{"compound": "tetragonal Pd2CuSn", "space_group": "P4/mmm", "system": "As dopant on a Sn site (AsSn), 1 in every 8 substituted", "method": "r2SCAN", "unit cell dimension a [angstrom]": 3.971, "c-axis lattice parameter [angstrom]": 7.766, "mean distance between the dopant and its 12 nearest neighbours [angstrom]": 2.766, "relative variation of the volume per atom [%]": -0.634}